* TiN(100) (clean surface), Mo(CO)6 adsorbed on a full inhibitor layer of benzotriazole (bound by benzotriazole → C6H4N3* + ½ H2; 5.0 per nm²), 1.78 nm² cell: r2SCAN+rVV10 d_min(O_molecule–H_inhibitor) 2.61 Å, z(Mo, precursor) − z(top heavy atom, undisturbed layer) 3.8 Å, sum of the Bader net atomic charges over the adsorbed molecule -0.02 e
* bare cobalt(0001), dicarbonyl(cyclopentadienyl)cobalt adsorbed on a full inhibitor layer of butanethiol (bound by BuSH → C4H9S* + ½ H2; 6.1 per nm²), less one molecule per cell,, 1.47 nm² cell: r2SCAN+rVV10 d_min(O_molecule–H_inhibitor) 2.50 Å, z(Co, precursor) − z(top heavy atom, undisturbed layer) 1.9 Å, sum of the Bader net atomic charges over the adsorbed molecule 0.00 e
* bare Mo(110), Mo(CO)6 adsorbed on a full inhibitor layer of hexanethiol (bound by HexSH → C6H13S* + ½ H2; 5.9 per nm²), less one molecule per cell,, 1.54 nm² cell: r2SCAN+rVV10 (remark: the reference layer relaxed to a lower form) d_min(O_molecule–H_inhibitor) 2.56 Å, z(Mo, precursor) − z(top heavy atom, undisturbed layer) 2.1 Å, sum of the Bader net atomic charges over the adsorbed molecule -0.13 e